With r2SCAN+rVV10, we obtain for an N atom (in N2O; bonded to N, and to C of the surface) of reacted N2O (turned into CH3N2O (with CH3 from the slab, on Si)) on CH₃-terminated α-cristobalite SiO₂(101) (4.9 Si-CH₃/nm²) (coverage = 0.61/nm2) (remark: other products may be lower) a N-N bond distance of 1.20 Å, a N–C bond length to the surface of 1.46 Å and a height z (z = 0 at the top heavy atom of the adsorbate-free surface) of 1.2 Å. Calculations on an N atom (bonded to N) of intact adsorbed N2 on Ru(0001), with a quarter layer of O in hcp hollows (2×2) (coverage 0.99 per nm²) with r2SCAN+rVV10 yield a N-N bond distance of 1.11 Å and a height z (z = 0 at the top heavy atom of the adsorbate-free surface) of 1.9 Å. Calculations on a pair made of a nitrogen atom occupying an oxygen lattice site and a nitrogen atom occupying an oxygen lattice site in baddeleyite (ZrO₂) (q = +3, 3-coordinate O site, point group C1) with RPBE at r2SCAN's lattice yield a d(N–N) at the defect of 1.184 Å. Calculations on an N atom (bonded to N and C, and to Ir of the surface) of intact adsorbed benzotriazole on Ir(111) (clean surface) (coverage = 0.98/nm2) with r2SCAN+rVV10 yield a N-N bond distance of 1.37 Å, a N-C bond distance of 1.39 Å, a N–Ir bond length to the surface of 2.15 Å and a height z (z = 0 at the top heavy atom of the adsorbate-free surface) of 2.0 Å. With r2SCAN+rVV10, we obtain for an N atom (bonded to N and O) of intact adsorbed N2O on amorphous HfO₂ surface with OH at an areal density of 6.7 nm⁻² (coverage = 0.84/nm2) (remark: one small patch, and a learned potential made the glass) a N-N bond distance of 1.13 Å, a N-O bond distance of 1.18 Å and a height z (z = 0 at the top heavy atom of the adsorbate-free surface) of -0.9 Å. Calculations on a pair made of a native nitrogen interstitial and a silicon atom occupying a gallium lattice site in GaN (defect charge 0, Cs point symmetry) with PBEsol at r2SCAN's lattice yield a d(N–N) at the defect of 1.434 Å and a length of the shortest Si–N bond at the defect center of 1.674 Å. With r2SCAN+rVV10, we obtain for an N atom (bonded to N of the surface) of reacted NF3 (split into N (on N) and 3 × F (on Al)) on AlN(101̄0) (clean surface) (coverage = 1.08/nm2) (remark: other products may be lower) a distance from N to the surface N atom it is bonded to of 1.10 Å and a height z (z = 0 at the top heavy atom of the adsorbate-free surface) of 1.7 Å.